Computed values

r2SCAN+rVV10 gives a free-standing (100) film of 8 cation layers cut from rock salt (Fm-3m) MgO (2×2 cell, with 2 NH3 taken up on each face per 35 Å² cell) (remark: not checked against measurements) a surface stress component parallel to the 5.92 Å lattice vector (positive = tensile) of 2.49 N/m, a diagonal component of the surface stress tensor perpendicular to the 5.92 Å lattice vector (tension taken as positive) of 2.49 N/m and a shear surface stress abs(f12) (axis 1 along the 5.92 Å lattice vector) of 0.00 N/m.